According to N12-SX, CaMg2NSb in P4/mmm has a calculated direct gap E<sub>g</sub>,dir of 0.437 eV.